DFT results

An O atom (bonded to 2 Ga and 1 Zn; 3.11 Å from the defect) at an O vacancy holding one H (charge +1; as H on metal; the missing O was bonded to 1 Ga and 2 Zn; nearest metals Zn at 2.0 Å, Ga at 2.1 Å, Zn at 2.3 Å, Ga at 2.9 Å and Ga at 3.2 Å) in amorphous Ga-Zn oxide (Ga:Zn = 1:1) was studied in r2SCAN meta-GGA (remark: such values missed their lab check; a learned potential made the glass; the sign means little, as η is near 1), where its quadrupole coupling C_Q of ¹⁷O equals -3.81 MHz and its field-gradient asymmetry η equals 0.91.

an In dangling bond (backed by two P and one O) with Si in place of the In near the interface of HfO2 on In-terminated InP(001) (1.0 Å into the InP from interface 2, the lower cation-terminated (001) face of InP against HfO2) was studied in HSE06 hybrid DFT (remark: one site in one model; a hybrid's energy for a metal is a doubtful reference; not checked against measurements), where its passivation reaction energy (negative if exothermic) exchanging atoms with Si and tetragonal In (Fermi level at mid-gap of InP) equals -1.10 eV.